TaSe2, freestanding sheet
functional: optB88-vdW
work function φ: 4.99 eV

CoFeO4, freestanding sheet
functional: LDA
work function φ: 7.89 eV

WMoTe2S2, sheet
functional: optB88-vdW
work function φ: 4.72 eV

TiVP2S6, sheet
functional: PBE
remark: doubtful
work function φ: 4.19 eV

TiReS2Se2, sheet
functional: PBE
remark: doubtful
work function φ: 5.57 eV

SnZrSe4, freestanding sheet
functional: PBE
work function φ: 5.78 eV

WHfSe2Te2, freestanding sheet
functional: r2SCAN
remark: doubtful
work function φ: 5.00 eV

TaSnS3Se, sheet
functional: PBEsol
work function φ: 5.35 eV

ZrTiPTe2, freestanding sheet
functional: WC
work function φ: 5.00 eV

GaNaTe2, freestanding sheet
functional: PBE+SOC
remark: doubtful
work function φ: 5.33 eV

ReMoS4, freestanding sheet
functional: LDA
work function φ: 4.72 eV

PbGeS2Se2, freestanding sheet
functional: PBE
work function φ: 5.87 eV